| Formula | Case | Theory | Remark | Result |
|---|---|---|---|---|
| clean Ru(0001) | reaction Ru(chd)(CO)3 → Ru(chd)(CO)2* + CO* (Ru(chd)(CO)3 = tricarbonyl(1,3-cyclohexadiene)ruthenium) at a full inhibitor layer of 3-hexyne (bound by hexyne → C6H9* + ½ H2; 3.2 per nm²), less one molecule per cell,, slab cell with a surface area of 1.57 nm² | r2SCAN+rVV10 | other bonds change too; the inhibitors move aside, over an unknown barrier | shorter forming-or-breaking Ru-C distance at the TS 1.88 Å; transition-state Ru-C distance of the reacting pairs, longer of the two 2.45 Å |
| clean Cu(111) | reaction Ru(dmbd)(CO)3 → Ru(dmbd)(CO)2* + CO* (Ru(dmbd)(CO)3 = tricarbonyl(2,3-dimethylbutadiene)ruthenium) at a full inhibitor layer of pyridine (bound by pyridine → C5H4N* + ½ H2; 4.7 per nm²), less one molecule per cell,, slab cell with a surface area of 1.48 nm² | r2SCAN+rVV10 | an unconfirmed saddle | d$_{TS}$(Ru–C), reacting atoms 2.59 Å; d$_{TS}$(C–Cu), reacting atoms 3.57 Å |